Formula, Case, Theory, Remark, Result
the reaction MoO2Br2* → MoOBr2* + O* on Mo(110), -, rev-vdW-DF2, this method puts whole depositions too far uphill, reaction energy with each species adsorbed separately -0.08 eV
the gas-phase dissociative ionization e⁻ + ZrCl3(OEt) → ZrCl2(OEt) + Cl⁺ + 2 e⁻, -, r²SCAN-D4//ωB97X-D3(BJ), not checked against measurements, thermochemical reaction threshold ΔE(0 K) 18.06 eV
SiCl₄ on GaN(0001) with the top Ga atoms 75% OH- and 25% H₂O-covered, "coverage 0.95 per nm², reacted: split into SiOCl3 (with O from the surface, unbound) and Cl (on Ga), 1 Si-Cl bond opened", r²SCAN+rVV10, "not checked against measurements; the slab has an unscreened polarization field; the surface is metastable, as it has a lower form; other products may be lower", adsorption energy of the reacted state relative to the gas-phase molecule (negative if exothermic) -1.69 eV
"silanol-terminated SiO₂ (α-cristobalite, (101) face) with 4.9 single ≡Si–OH sites per nm²", "surface O atom (bonded to 2 Si, and to Mg of the adsorbate; 1.7 Å below the adsorbate-free surface's top heavy atom) beside the adsorbed product of the step Mg-O-H* + HfCl4 → Mg-O-HfCl3* + HCl (earlier: MgCp2 binds at O-H and loses Cp as CpH, then H2O replaces the grafted group's Cp with OH, releasing CpH), surface concentration Γ = 0.61 nm⁻²", PBEsol ΔSCF on r²SCAN+rVV10 geometries, "its lab check passed, but had no case like this; the product may have lower forms", "O 1s BE (vs. E_vac of the adsorbate-free surface, one-point calibration to experiment) 538.69 eV; O 1s relative binding energy (substrate line set to zero) 0.75 eV"
(011̄2) InF₃ surface, "reaction InBr2* + F* + SiBr4(g) → InBr3* + SiFBr3(g) at a top In atom (originally bonded to 6 F), 1.17 nm² surface cell", RPBE//r²SCAN+rVV10, not checked against measurements; a state may be metastable, ΔE of ligand uptake -0.28 eV
polar orthorhombic ZrO₂ (space group Pca2₁), (001) thin film under -2% biaxial strain, r²SCAN+rVV10, -, mean Z* of Zr 5.38 e; mean Z* of O -2.69 e
initially clean Ni(100) after adsorption of 25.0 H atoms per nm², "reaction 1/2 H2(g) → H(surface), 0.96 nm² surface cell", RPBE//r²SCAN+rVV10, "r2SCAN+rVV10 missed its lab check; a rebuilt layer, which a real surface needn't reach; its electronic state is in doubt", ΔEr averaged over coverage from 0 to this value -0.19 eV; mean reaction energy between 16.6 nm⁻² and this coverage 0.18 eV
fcc Ir(110) after random deposition of 15.1 O atoms per nm² and a subsequent anneal, "averaged over 2 configurations, surface cell area 125 Å²", DFT-r2SCAN, -, mean Ir-O bond length between added atoms and substrate 1.99 Å
amorphous Al2O3 with 7.2 OH per nm², "WF6 adsorbed, 1.11 nm² cell", rev-vdW-DF2//r²SCAN+rVV10, not checked against measurements; includes a surface proton's move; one patch of a glass that a learned potential made; the slab has a lower form, "adsorption energy for molecular (undissociated) adsorption, negative if favorable -1.42 eV"
a-In–Ga–Zn–O with cation ratio In:Ga:Zn = 1:1:4, "O atom (bonded to 1 Ga and 3 Zn; 2.43 Å from the defect) at an O vacancy holding one H (charge -1; as H on metal; the missing O was bonded to 1 In and 3 Zn; nearest metals Ga at 1.5 Å, In at 1.8 Å, Zn at 2.5 Å, Zn at 2.6 Å and Zn at 3.3 Å)", LAK on r²SCAN geometries, "such values missed their lab check; a learned potential made the glass; metals trap two of the electrons, and in HSE06 such forms are almost never as stable as charge +1", C_Q (e²qQ/h) of ¹⁷O 1.13 MHz
CH3C(C)CH adsorbed on N-terminated ε-TaN(10-11), -, optB88-vdW//rev-vdW-DF2, the same calculation in rev-vdW-DF2 missed its lab check, formation energy referenced to gas-phase CH₄ and H₂ 3.09 eV
bare MgO(100), "Al atom (bonded to 2 C and Cl, and to O of the surface) of intact adsorbed AlMe2Cl, coverage 0.71 per nm²", HSE06 ΔSCF on r²SCAN+rVV10 geometries, not checked against measurements, Al 2p3/2 CLS (reference: Al bonded to 2 C and Cl in AlMe2Cl gas) -2.94 eV